bare Ni(111), ordered monolayer of the thiol C11H25NS (R-SH → RS* + ½ H2, R = 11-aminoundecyl), 4.81 molecules per nm², 1 per cell by rev-vdW-DF2 (remark: not checked against measurements) => per-molecule reaction energy ΔEr (from the uncoated surface and gaseous reactant, ΔEr < 0 favorable) -2.58 eV, area-normalised energy of reaction between the uncoated substrate and the vapour (negative when exothermic) -12.4 eV/nm², work function of the unfunctionalized surface 5.36 eV
amorphous In-Zn-O with In:Zn = 1:5, O atom (bonded to 1 In and 3 Zn; 2.97 Å from the defect) at an O vacancy (charge 0; the missing O was bonded to 4 Zn; nearest metals Zn at 1.6 Å, Zn at 1.7 Å, Zn at 1.8 Å, Zn at 2.0 Å and Zn at 3.4 Å) by r2SCAN (remark: such values missed their lab check; a learned potential made the glass) => ¹⁷O C_Q 2.86 MHz, asymmetry parameter of the nuclear quadrupole interaction 0.09
Mo3Si (space group #223), V_Si–He complex, 2 Mo and 4 Si around He, after a single Mo atom has migrated from its regular site to one normally occupied by Si by r2SCAN (remark: not checked against measurements) => Eb of interstitial He to the vacancy (no ZPE, Eb > 0 for attraction) 3.24 eV, ZPE-corrected binding energy of interstitial helium to the vacancy (positive for attraction) 3.24 eV
AlN(10-10) with coadsorbed NH2 (one on each surface Al) and H (one on each surface N), etch step *NH + HF(g) → F (held as an anion, near the surface but with no covalent bond to it) + *NH-H (HF splitting its H-F bond), simulation cell of 0.93 nm² by rev-vdW-DF2//r2SCAN+rVV10 (remark: not checked against measurements; other bonds change too) => reaction energy from separated reactants to product -1.07 eV
c-BN, interstitial Ni diffusion, path: the lowest for long-range travel, charge +2 by r2SCAN (remark: a rival form or path lies close; not checked against measurements) => energy barrier to migration with the cell volume changed hydrostatically by -1.5% 1.381 eV, energy barrier to migration with the cell volume changed hydrostatically by +1.5% 1.259 eV, Em at -2% biaxial (001) in-plane strain, most favourable orientation 1.362 eV, Em at +2% biaxial (001) in-plane strain, most favourable orientation 1.060 eV, migration energy at -1% strain under uniaxial stress along [110], most favorable orientation 1.189 eV, migration energy at +1% strain under uniaxial stress along [110], most favorable orientation 1.142 eV
bixbyite In2O3 (space group Ia-3), N on O's site next to Zn on In's site, charge +1, spin 1/2, on the In site with 6 O at a mean 2.19 Å, about C1 symmetry, nucleus: O with 1 Zn at 2.02 Å and 3 In at 2.13 to 2.24 Å, 3.16 Å from the atom with the most spin by PBEsol on HSE06 geometries => isotropic hyperfine parameter a for ¹⁷O -11.3 MHz, uniaxial hyperfine constant b of the oxygen-17 nucleus (A∥ = a + 2b) -4.24 MHz, ¹⁷O quadrupole coupling constant -1.90 MHz, atomic spin population (Voronoi partitioning) 0.027 electrons
amorphous Si3N4 with 4.3 NH2 and 4.3 NH per nm², F atom (in C4F5; bonded to C; F-C 1.37 Å; one of 3 alike) of reacted hexafluorobutadiene (split into C4F5 (on N) and F (on Si)), coverage 0.86 per nm² by r2SCAN ΔSCF on r2SCAN+rVV10 geometries (remark: not checked against measurements; one small patch, and a learned potential made the glass; the surface is metastable, as it has a lower form; other products may be lower) => initial-state part of the F 1s shift (relative to F bonded to C in gaseous C4F6, a weighted mean over 6 such atoms) -1.72 eV
alpha-Al2O3 (space group #167), N-Ga pair (N_O–Ga_Al), charge +3, atom: N with 2 O at 1.49 to 1.51 Å and 3 Al at 2.09 to 2.28 Å, part of the defect by PBEsol ΔSCF on r2SCAN geometries (remark: such values missed their lab check) => ΔEB(N 1s) relative to N_O (q = -1) 8.45 eV
a single P adatom on monolayer MoSe2 by r2SCAN+rVV10 => shortest adatom–Se bond length at the global-minimum site 2.17 Å, height above the topmost atom of the clean surface at the most stable adsorption site 2.12 Å, Bader charge at the most stable site 0.08 e, adatom local spin magnetic moment, magnitude, by Hirshfeld analysis at the energetically most favorable site 0.80 μ_B
2H-WS2 (space group #194), H-vacancy pair (H_i–v_W), 2H polytype, at the measured lattice, charge -1, Cs symmetry, local vibrational mode: the 3rd highest of 3, a bend or wag of H across its bond to S by PBEsol (remark: the ground state's spin is unsure) => harmonic vibrational frequency 633 cm^-1
clean Mo(110), band of the rock of CH3 bonded to O (2 modes per cell) at the reacting site before the step OMe* + H* → MeOH (earlier: MeOH dissociates at a bond to H), in-plane cell area of 1.1 nm² by PBEsol (remark: not checked against measurements) => infrared intensity per cell for polarization perpendicular to the surface 0.2 km/mol
gas-phase ligand-exchange reaction TaH(CH3)2Cl2 + SiH4 → TaH2(CH3)Cl2 + SiH3CH3 by ωB97M-V//ωB97X-D3(BJ) (remark: not checked against measurements) => activation enthalpy ΔH‡ at 298 K for the singlet pathway from isolated reactants 90.8 kJ mol⁻¹
reaction AlH(dmap)* → Al(dmap)* + H* on Al-terminated Ni2Al3(10-11), dmap: 1-dimethylamino-2-propoxide by RPBE//rev-vdW-DF2 => activation energy from the adsorbed reactant 0.47 eV
initially bare Al(111), then modified (added F: 29.0 per nm²), recoil ejection of Al from the surface, kick along the outward normal to the Al atom, which has 6 Al-F and 3 Al-Al bonds to the surface and lies 0.98 Å below the highest atom, 0.83 nm² cell at 0 K by r2SCAN (remark: this method missed its lab check on differences between elements' cohesive energies) => vertical dissociation energy for removing a neutral aluminum atom at fixed geometry 17.63 eV
Al2O3 on (0001) 4H-SiC, O vacancy (charge +2; 1.8 Å into the amorphous Al2O3 from the interface at the C face (000-1) of 4H-SiC; nearest its centre are O at 2.1 Å, Al at 2.1 Å and O at 2.5 Å) in a stack by PBEsol on HSE06 geometries (remark: atoms' shifts narrowly missed their lab check; one small model of the interface; includes a wider rearrangement of the stack; atoms move off their sites) => initial-state contribution to the defect-induced O 1s binding-energy shift of an atom 2.1 Å from the defect's center 1.37 eV, initial-state contribution to the defect-induced Al 2p binding-energy shift of an atom 2.1 Å from the defect's center 1.31 eV, defect-induced O 1s BE shift without final-state effects (one atom 2.5 Å from the defect center, lower signed value of the 2 site types there) 1.03 eV, defect-induced initial-state O 1s binding-energy shift for one atom 2.5 Å from the defect center (higher-valued of 2 site types at that distance) 1.12 eV, initial-state contribution to the defect-induced O 1s binding-energy shift of an atom 2.6 Å from the defect's center 0.76 eV, defect-induced Al 2p BE shift without final-state effects (one atom 2.9 Å from the defect center, lower signed value of the 2 site types there) 0.87 eV
Sb-for-Ti substitution in amorphous Ti38B25N37, unweighted average over sites by r2SCAN (remark: not checked against measurements; a learned potential made the glass; sites were chosen for an easy hop of the host's atom) => migration barrier into a neighboring Ti vacancy 0.96 eV